Simulation summary

formula, symmetry, functional, density of states within about 0.2 eV of the Fermi energy [states/eV per atom], average Fermi velocity [10⁵ m/s], near-E_F spin polarization [%], largest atomic spin magnetic moment [μ_B]
VRuCoNi, "Pmmm, orthorhombic", LDA (VWN), 1.006, 2.703, 5.14, 0.354